Simulation summary

1. bare cubic TaN(100), distorted, butylphosphonic acid adsorbed, 1.54 nm² cell: r2SCAN+rVV10 (remark: a structure isn't fully relaxed; the adsorbed molecule has all but reacted; the ideal slab's distortion is peculiar to this cell) change in the cell's dipole moment on adsorption (positive if its positive end points outward) 0.50 e Å, change in work function on adsorption -0.63 eV, zero-point correction to the adsorption energy 0.07 eV, harmonic entropy of adsorption (250 °C, 1 bar) -240 J/(mol K)
2. ZrAl3 (space group No. 221), interstitial aluminum, non-split, open-site interstitial, lowest E_f of those found: r²SCAN relaxation volume (108-site supercell) 21.3 Å³
3. the reaction CCN* → CN* + C* on Al-terminated θ-CuAl2(001): harmonic transition-state theory on r2SCAN+rVV10//rev-vdW-DF2 (remark: the same calculation in rev-vdW-DF2 missed its lab check on barriers; the surface itself rearranges) log10 of the forward rate constant in s⁻¹ (200 °C) -8.1, log10 of the forward rate constant in s⁻¹ (300 °C) -4.4, log10 of the forward rate constant in s⁻¹ (400 °C) -1.7
4. clean Mo(110) surface, reaction Mo(NtBu)2(NMe2)2 → Mo(NtBu)(NMe2)2* + NtBu* (Mo(NtBu)2(NMe2)2 = bis(tert-butylimido)bis(dimethylamido)molybdenum) at a full inhibitor layer of butanethiol (bound by BuSH → C4H9S* + ½ H2; 5.9 per nm²), less one molecule per cell,, 1.54 nm² slab cell, gas phase at 10 Pa: transition-state theory on r2SCAN+rVV10 (remark: not checked against measurements; a surface atom is drawn up, over an unknown barrier; from a constrained structure, not a true saddle; its electronic state is in doubt; with estimated vibrations) log10 of the prefactor of the reaction from the adsorbed state in s⁻¹ (250 °C) 9.5, log10 of the rate constant of the reaction from the adsorbed state in s⁻¹ (250 °C) -52.7
5. In2O3 in the amorphous phase, In atom (with a share of the trapped electrons; neighbours O at 2.08, 2.17, 2.22 and 2.25 Å; nearest metal In at 3.04 Å; 1.56 Å from the defect) at an O vacancy (charge 0; the missing O was bonded to 4 In; nearest metals In at 1.6 Å, In at 1.8 Å, In at 2.4 Å, In at 2.5 Å and In at 3.7 Å): LAK on r2SCAN geometries (remark: such values missed their lab check, which had only other elements; a learned potential made the glass) quadrupole coupling C_Q of ¹¹⁵In -169 MHz, field-gradient asymmetry η 0.21
6. dication [In(C2H4N4)(OH)(H2O)4]²⁺ in water, octahedral, singlet, ligand bound by 1 ring N, protonated at ring N; ligand, in any protonation state: 3-amino-1,2,4-triazole: B3LYP-D4/C-PCM with 12 explicit outer waters mean bond length from In to the ligand's ring N 2.212 Å, mean bond length from In to hydroxide 2.109 Å, mean bond length from In to water 2.230 Å, number of hydrogen bonds donated to the outer waters 8, number of hydrogen bonds accepted from the outer waters 2
7. transition state of the gas-phase reaction Ru(cyclo[CHCHCHCHN])(EtCp) + SiH(NH2)3 → RuH(cyclo[CHCHCHCHN]) + Si(NH2)3(cyclo[C(CH2CH3)CHCHCHCH]), singlet path; second reactant: a molecular model of a hydride on nitride; surface modeled: silicon nitride: ωB97X-D3(BJ) (remark: another of the model's groups binds in the highest saddle, which may lie too low) Ru-C distance (breaking bond) 2.29 Å, Ru-C Mayer bond order (breaking bond) 0.73, Si-H distance (breaking bond) 1.70 Å, Si-H Mayer bond order (breaking bond) 0.45, Ru-H distance (forming bond) 1.67 Å, Ru-H Mayer bond order (forming bond) 0.49
8. Si–Si bond oxidation by H2O2 in the presence of HCl in water (Si(SiH3)2(OH)-SiH3 cluster model of Si), 3 further explicit waters, etchant at 1 mol/L, its parts already together, an alternative to the lowest path found, one-step oxidation: ωB97M-V/C-PCM//B3LYP-D4 (remark: this method missed its lab check; probably too high, as this functional overestimates saddles with a long O-O bond) Gibbs energy barrier at 25 °C (largest rise from the reactants or any minimum reached first) 127.4 kJ/mol
9. gaseous RhF6: ωB97M-V//ωB97X-D3(BJ) ground-state spin multiplicity 4
10. wurtzite AlN with B on 16.7% of the cation sites and Lu on 16.7% of the cation sites, stress-free, one quasi-random Al32B8Lu8N48 cell: r2SCAN+rVV10 (remark: not checked against measurements) lattice constant a 3.157 Å, lattice constant c 4.919 Å
11. 2H-WS2 (space group No. 194), silicon atom occupying a tungsten lattice site: r2SCAN+rVV10 (remark: the spin is unsure) unpaired electrons (charge -1) 1, unpaired electrons (charge -2) 0.0, local moment on the Si atom (charge -1, in its PAW sphere) 0.01 μB
12. hcp Ti, magnesium–vacancy pair (Mg_{Ti}–Va_{Ti}), in the lowest-lying minimum on its diffusion path: PBEsol (remark: a rival form or path lies close; this method missed its lab check) lowest principal value of the elastic dipole (positive if it expands the crystal) -4.1 eV, middle principal value of the elastic dipole (positive if it expands the crystal) -1.8 eV, highest principal value of the elastic dipole (positive if it expands the crystal) -1.6 eV
13. Rb5Cd2Tl11 (space group Amm2), r2SCAN structure, axes a < c < b: LAK + Boltzmann transport with a constant mean free path (remark: the same calculation in r2SCAN missed its lab check; may not be converged; so anisotropic that a polycrystal's value can lie far from the mean) apparent carrier density from the size of the mean Hall coefficient at 295 K 0.0828 ×10²² cm⁻³, Hall mobility at 295 K per nm of mean free path 12.2 cm²/(V s)
14. atomic F adsorbed on Mo/N-terminated β-Mo2N(001): optB88-vdW//rev-vdW-DF2 (remark: the same calculation in rev-vdW-DF2 missed its lab check) adsorption energy (negative if bound) -5.33 eV, formation energy (against HF(g) and H2(g)) -1.54 eV
15. cubic AlAs, indium atom occupying an aluminum lattice site, electrically neutral, 1x10^20 defects/cc: PBEsol (partly with r2SCAN force constants) + T-matrix and Boltzmann transport (remark: the same calculation in r2SCAN missed its lab check) lattice thermal conductivity at 300 K (with only the defect's mass change) 35.8 W/(m K), lattice thermal conductivity at 300 K (with only the defect's force-constant change) 59.8 W/(m K)
16. Ir(111), with a quarter layer of O in fcc hollows (2×2), Mo atom (bonded to 6 F, and to O of the surface) of intact adsorbed MoF6, coverage 0.98 per nm²: RPBE ΔSCF on r2SCAN+rVV10 geometries (remark: its lab check passed, but had no case like this; partly dissociated, with a bond stretched by over 18%; its calibration, in a metal, may not carry over; a bond of the surface opens; less sure for a transition metal in a compound) core-level Mo 3d5/2 binding energy (from the Fermi level, calibrated to one measured line) 231.45 eV
17. Ru(0001) at a terrace loading of 4.0 F/nm², etch step *RuO2F + *F → RuO2F2(g) (the Ru is an adatom, and takes F from the terrace), A = 1.01 nm² per surface cell: rev-vdW-DF2//r2SCAN+rVV10 (remark: not checked against measurements) reaction energy (to the separated products) 4.98 eV
18. intermediate in the aqueous cleavage of the Sb-O bond of Sb(OH)2-OSb(OH)2 (a cluster model of the native oxide of a III-V compound of Sb) by OH⁻, 3 further explicit waters, etchant at 1 mol/L, associative path; at this point: adduct: B3LYP-D4/C-PCM Sb-O distance (bond to the leaving group) 2.024 Å
19. a-InGaZnO4 at a low density of 5.24 g/cm³, O vacancy (charge +1; the missing O was bonded to 1 In, 1 Ga and 1 Zn; nearest metals Ga at 1.6 Å, Zn at 2.4 Å, In at 3.3 Å, Zn at 3.3 Å and Zn at 3.4 Å): LAK on r2SCAN geometries (remark: not checked against measurements; a learned potential made the glass; this form is never the stable one in HSE06) standard deviation of the whole ESR pattern from In, Ga and H hyperfine splittings 103.8 mT, standard deviation of the whole ESR pattern from In, Ga and H hyperfine splittings (without the nucleus that adds most) 8.1 mT, participation ratio of the spin (as a share of a cell of about 170 atoms) 0.030
20. ZB InP, V_P, q = +1, without phonon-carrier scattering: r2SCAN + T-matrix and Boltzmann transport (remark: this method missed its lab check on dopants that give free carriers; the defect's scattering is probably a little low; a lower structure may have been missed; this charge state may not be the stable one) threshold defect concentration (lowering the lattice thermal conductivity at 300 K by 10%) 5.7e+17 cm⁻³, threshold defect concentration (lowering the lattice thermal conductivity at 300 K by 50%) 1.1e+19 cm⁻³
21. Si2N2O glass, reaction Si-O + HBr → Si-Br + H-O of one molecule with one Si-O bond, before reaction, with the molecule sitting by one 1.6 Å bond taken as typical, where the attacked silicon bonds to 3 O and 1 N and the departing oxygen bridges 2 Si at 145°: r2SCAN+rVV10 (remark: a learned potential made the glass; other bonds change too) Bader charge of the attacked Si 3.22 e, Bader charge of the leaving O -1.65 e, Bader charge of the molecule's Br -0.22 e, Bader charge of the transferred H 0.18 e
22. Ge monolayer on Si(001)-(2×1), bare except at the reaction site, reaction SiH2* → SiH* + H* (decomposition of an adsorbed fragment; the group's H moves to a surface Ge atom that is two bonds from its site) bridging the two atoms of one dimer (Ge and Ge), lateral cell area of 2.36 nm²: r2SCAN+rVV10 (remark: this method missed its lab check on barriers; the path was followed in a higher electronic state) activation barrier 1.31 eV, reverse barrier 0.82 eV
23. ZrHfO4 (space group No. 7), yttrium–hydrogen defect pair (Y_{Zr}–H_{i}), defect with net charge 0 in the polar orthorhombic polymorph, (001) planes occupied alternately by hafnium and zirconium: r²SCAN (remark: such values missed their lab check) initial-state O 1s binding-energy shift from the perfect crystal (one atom 5.0 Å from the defect's centre) 0.20 eV
24. zinc-blende GaAs (space group No. 216), phosphorus atom occupying an arsenic lattice site, zero net charge: HSE06 (partly with r2SCAN force constants) + T-matrix and Boltzmann transport (remark: the same calculation in r2SCAN missed its lab check) threshold defect concentration (lowering the lattice thermal conductivity at 300 K by 10%) 7.6e+19 cm⁻³